TiMnRuSn (F-43m, cubic), (110)-oriented surface, slab thickness = 6.5 Å; DFT-r2SCAN (remark: doubtful: it includes the strain energy of another functional's geometry); surface energy: 1.24 J/m2
PbCd₅S₆ (Pm, monoclinic), neutral missing S atom (site 4 of 6), supercell size: 24 atoms, reference: pure elements; DFT-PBEsol; formation energy: 2.75 eV
Ba2HgS3 (Pnma), O substituting for S (site 1 of 3), 1 in 24; RS-DDH; calculated widest gap near the Fermi level: 2.431 eV; calculated gap between filled and empty levels: 2.431 eV
CaCu6Sb4 (P3), neutral Cu vacancy (7-fold site), 33-atom cell, from the pure elements; DFT (LDA) (remark: doubtful: it includes the strain energy of another functional's geometry); formation energy: -0.01 eV
PtNiCu₂ (I-4m2, tetragonal); PET-OMat-S (machine-learned potential); elastic constant C44: 91.78 GPa; Poisson's ratio (Hill average): 0.346
GeSb₃ (R-3m, rhombohedral); r²SCAN+SOC (remark: doubtful); energy of mixing from Sb and Ge in the R-3m structure: 15.76 meV/atom
MgCoZn₁₁ (P-1, triclinic), neutral missing Zn atom (next to 1 Co, 1 Mg and 12 Zn), supercell of 26 atoms; DFT-r2SCAN (remark: doubtful: a label or description may not fit the structure that was computed); density of states within about 0.4 eV of the Fermi level: 0.314 states/eV per atom
W₂Ni₅Pt (C2, monoclinic), intermediate pair configuration; DFT-PBEsol; density of states within about 0.4 eV of the Fermi level: 0.554 states/eV per atom; interaction energy of the pair (negative for attraction): -0.349 eV
ZrMoCN (P3, trigonal), Nb dopant on a Zr site (3-fold site), 1 of 9 replaced; DFT-HSE06 (remark: doubtful: it includes the strain energy of another functional's geometry); substitution energy: 0.07 eV
Zr₅GeN₈ (I-4, tetragonal); DFT-r2SCAN (remark: doubtful: the cell and its end members may not have kept one structure); energy of mixing from Zr3N4 and Ge3N4 in the I-43d structure: 165.9 meV/atom
Au₈Ag₃Al₂ (Cmmm, orthorhombic); DFT-PBEsol; lowest optical phonon at the zone centre (negative if imaginary): 31.09 cm⁻¹
Sc2TaNbO8 (Cm); SevenNet-l3i5+D3(BJ) (machine-learned potential); elastic Debye temperature: 437.2 K
Mo₄SSe₂Te₅ (Cm, monoclinic), Br dopant on a Se site (site 2 of 2), 1 of 4 replaced; r²SCAN+rVV10; substitution energy: 0.86 eV
MnFe₄Co (P3m1, trigonal); DFT-HSE06; density of states within about 0.2 eV of the Fermi level: 0.687 states/eV per atom
Ag₂ZnCoTeO₆ (C2, monoclinic); PBEsol+SOC; largest spin moment on one atom: 2.546 μB; largest orbital moment on one atom, in size: 0.231 μB
HgC₄N₂H₄Br₂ (C2/m, monoclinic), neutral missing Br atom, supercell size: 26 atoms, reference: pure elements; DFT (LDA) (remark: doubtful: it includes the strain energy of another functional's geometry); formation energy: 2.60 eV